Calculated properties

transition-state theory on optB88-vdW//r2SCAN+rVV10 predicts that the reaction Hf(NMe2)4 → C8H23HfN4* + H* (by C-H scission; Hf(NMe2)4 = tetrakis(dimethylamido)hafnium) at a full inhibitor layer of tris(dimethylamino)(methyl)silane (bound by SiMe(NMe2)3 → SiC5H15N2* + C2H6N*; 1.3 per nm²), less one molecule per cell, on bare W(110) (1.48 nm² cell, gas at 10 Pa) (remark: not checked against measurements; with estimated vibrations) has a log10 of the net rate per site in s⁻¹, ignoring competing reactions (150 °C) of 4.1, a log10 of the net rate per site in s⁻¹, ignoring competing reactions (250 °C) of 4.1 and a log10 of the net rate per site in s⁻¹, ignoring competing reactions (350 °C) of 4.0. r2SCAN+rVV10 gives the reaction Mo(CO)6 → Mo(CO)5* + CO* at a full inhibitor layer of pivalic acid (bound by tBuCOOH → C5H9O2* + ½ H2; 3.9 per nm²) on clean TiN(100) surface (in-plane cell area 1.78 nm²) (remark: not checked against measurements; from a constrained structure, not a true saddle; its electronic state is in doubt; the reference layer relaxed to a lower form) an activation barrier (from the adsorbed state) of 5.83 eV. rev-vdW-DF2//r2SCAN+rVV10 predicts that the reaction MoOCl4 → MoOCl4* (in which the surface's O-H bond parts) on OH-terminated amorphous HfO2 (6.7 OH nm⁻²) (in-plane cell area 1.19 nm²) (remark: r2SCAN+rVV10 missed its lab check on barriers; a structure isn't fully relaxed; its electronic state is in doubt; one patch of a glass that a learned potential made; other bonds change too) has a transition-state energy (relative to the separated reactants) of -0.16 eV. transition-state theory on optB88-vdW//r2SCAN+rVV10 predicts that the reaction AsH3 → AsH2* + H* on Ge(100)-(2×1), with one H on each dimer atom (1.28 nm² cell, gas at 10 Pa) (remark: r2SCAN+rVV10 missed its lab check on sticking probabilities; with estimated vibrations) has a log10 of the rate constant of the reaction from the adsorbed state in s⁻¹ (250 °C) of -5.5. ωB97M-V//r2SCAN+rVV10 predicts that the reaction O-H* + HfCl4 → O-HfCl3* + HCl at a full inhibitor layer of (dimethylamino)trimethylsilane (bound by SiMe3(NMe2) + H* → SiC3H9* + C2H7N; 2.5 per nm²), less one molecule per cell, on hydroxylated SiO2(101) in the α-cristobalite phase with 4.9 single (Q³) silanol sites per nm² (in-plane cell area 1.63 nm²) (remark: not checked against measurements) has a reaction energy (from the separated reactants to the separated products) of -0.29 eV. optB88-vdW//r2SCAN+rVV10 predicts that H2 adsorbed on a full inhibitor layer of (diethylamino)trimethylsilane (bound by SiMe3(NEt2) → SiC7H18N* + ½ H2; 1.9 per nm²) on bare Ru(0001) (1.57 nm² cell) (remark: r2SCAN+rVV10 missed its lab check on layers' densities and losses; includes a rearrangement of the surface; the adsorbed molecule has a nearly broken bond) has a molecular adsorption energy (negative if bound) of -0.03 eV. transition-state theory on rev-vdW-DF2//r2SCAN+rVV10 gives tetrakis(ethylmethylamido)hafnium adsorbed on amorphous Al2O3 with 7.2 × 10¹⁴ F atoms/cm² (at a gas pressure of 10 Pa, in a 2.22 nm² simulation cell) (remark: not checked against measurements; includes a rearrangement of the surface; one patch of a glass that a learned potential made; the slab has a lower form) a log10 of the equilibrium fractional coverage by the intact molecule, ignoring reactions (250 °C) of 0.0. transition-state theory on optB88-vdW//r2SCAN+rVV10 predicts that the reaction CoCp(CO)2 → Co(CO)2* + C5H5* (CoCp(CO)2 = dicarbonyl(cyclopentadienyl)cobalt) at a full inhibitor layer of aniline (bound by aniline → C6H6N* + ½ H2; 5.4 per nm²) on clean Cu(111) (at a gas pressure of 10 Pa, in a 1.48 nm² simulation cell) (remark: not checked against measurements; a surface atom is drawn up, over an unknown barrier; from a constrained structure, not a true saddle; its electronic state is in doubt; the final products' energy is unknown; with estimated vibrations) has a log10 of the net rate per site in s⁻¹, ignoring competing reactions (150 °C) of -28.6, a log10 of the net rate per site in s⁻¹, ignoring competing reactions (250 °C) of -23.3 and a log10 of the net rate per site in s⁻¹, ignoring competing reactions (350 °C) of -19.6.